gas-phase ligand exchange between VOCl<sub>3</sub> and Si<sub>2</sub>H<sub>6</sub> to form VH(O)Cl<sub>2</sub> and SiH<sub>3</sub>SiH<sub>2</sub>Cl by PW6B95-D3(BJ)//ωB97X-D3(BJ) (remark: not checked against measurements) -> H(products) − H(reactants) at 298 K 48.6 kJ/mol